At the PBE level, tetragonal cesium superoxide shows a spin contribution to the O magnetic moment of 0.32 μB.